DFT results

When a gain peak (mostly the Si-H stretch of SiH bonded to three Si; the lower in wavenumber of 2 such) in the infrared difference spectrum (after less before, reacting groups only, field normal to the surface, 20 cm-1 line width) of the step H2O(g) → OH* + H* (at two bonded surface atoms (bare Si and bare Si)) on Si(110) with adsorbed H covering the rest of the surface (1.3 nm² per periodic cell) is calculated with r2SCAN+rVV10 (remark: not checked against measurements; the product may have lower forms), the IR intensity gained per cell (single-line equivalent at equal height) is 18 km/mol.
We ran r2SCAN+rVV10 on a gain peak (mostly the C-H stretch of CH3 bonded to N) in the infrared difference spectrum (after less before, reacting groups only, field normal to the surface, 20 cm-1 line width) of the step Hf-O-H* + Zr(NMe2)4 → Hf-O-Zr(NMe2)3* + HNMe2 (earlier: HfCl4 binds at O-H and loses Cl as HCl, then H2O replaces the grafted group's Cl with OH, releasing HCl (three times)) on hydroxylated (101) face of α-cristobalite SiO₂ with 4.9 OH nm⁻² present as single silanols (1.6 nm² per periodic cell) (remark: not checked against measurements; the product may have lower forms) and found that its IR intensity gained per cell (single-line equivalent at equal height) is 23 km/mol.